r2SCAN+rVV10 run on amorphous silicon nitride with 20 at.% incorporated H (SiN:H, simulated as Si44N62H26), reaction Si-H + H2 → Si-H + H2 of one molecule with one Si-H bond, at one 1.49 Å bond picked for a low transition state, with the attacked Si bonded to 1 H and 3 N, and the leaving H to 1 Si, with the molecule beside it, before it reacts (remark: the glass is a bond-switching model) finished: Si(attacked)–H(leaving) distance = 1.49 Å, distance of the molecule's attacking hydrogen atom from the attacked silicon atom = 3.93 Å, distance d(H–H) between the molecule's attacking atom and the atom being transferred = 0.75 Å, separation between the leaving and transferred hydrogen atoms = 3.63 Å
r2SCAN+rVV10 run on hydrogenated amorphous silicon (a-Si:H) containing 10% hydrogen (H12Si108 supercell), reaction Si-H + HF → Si-F + H2 of one molecule with one Si-H bond, at one 1.49 Å bond picked for a low transition state, with the attacked Si bonded to H at 1.49, H at 1.49, Si at 2.30 and Si at 2.30 Å, and the leaving H to Si at 1.49 Å, the 2nd of 2 such, with the molecule beside it, before it reacts (remark: a learned potential made the glass) finished: Si(attacked)–H(leaving) distance = 1.49 Å, r(Si_attacked–F_molecule) = 4.68 Å, interatomic distance between the reacting molecule's F and the migrating H = 0.94 Å, separation between the leaving and transferred hydrogen atoms = 3.85 Å
r2SCAN+rVV10 run on non-crystalline SiC hydrogenated to 42 at.% H (cell formula Si40C44H60), reaction Si-H + HF → Si-F + H2 of one molecule with one Si-H bond, at one 1.49 Å bond picked for a low transition state, with the attacked Si bonded to H at 1.49, C at 1.86, C at 1.90 and C at 1.92 Å, and the leaving H to 1 Si, with the molecule beside it, before it reacts (remark: the glass is a bond-switching model) finished: Si(attacked)–H(leaving) distance = 1.52 Å, r(Si_attacked–F_molecule) = 3.30 Å, interatomic distance between the reacting molecule's F and the migrating H = 0.95 Å, separation between the leaving and transferred hydrogen atoms = 1.56 Å
r2SCAN+rVV10 run on a-SiCN:H with 39 at.% H (modeled as Si36N22C28H54), reaction Si-H + HBr → Si-Br + H2 of one molecule with one Si-H bond, at one 1.5 Å bond picked for a low transition state, with the attacked Si bonded to 1 H, 2 N and 1 C, and the leaving H to 1 Si, with the molecule beside it, before it reacts (remark: the glass is a bond-switching model) finished: Si(attacked)–H(leaving) distance = 1.53 Å, r(Si_attacked–Br_molecule) = 4.18 Å, interatomic distance between the reacting molecule's Br and the migrating H = 1.47 Å, separation between the leaving and transferred hydrogen atoms = 1.46 Å
r2SCAN+rVV10 run on a-SiCN:H with 21 at.% H (modeled as Si46N32C26H28), reaction Si-H + NH3 → Si-NH2 + H2 of one molecule with one Si-H bond, at one 1.48 Å bond picked as typical, with the attacked Si bonded to 1 H, 1 N and 2 C, and the leaving H to 1 Si, with the molecule beside it, before it reacts (remark: the glass is a bond-switching model) finished: Si(attacked)–H(leaving) distance = 1.48 Å, r(Si_attacked–N_molecule) = 4.51 Å, interatomic distance between the reacting molecule's N and the migrating H = 1.02 Å, separation between the leaving and transferred hydrogen atoms = 3.13 Å